DFT results

Crystal, Space group, Method, Remark, Mixing energy relative to In2Ga3AlAs6 and In2Ga3AlSb6 in the Cm structure [meV per atom]
AlGa3In2Sb4As2, #8, hybrid DFT (HSE06), doubtful: it includes the strain energy of another functional's geometry, 31.92